Simulation summary

Q: What does HSE06 with independent particles give for CoSeCl (#12)?
A: The ion-clamped IPA dielectric constant computed on HSE06 bands is 7.25 and the α at 193 nm based on the HSE06 electronic structure is 51.72 per μm.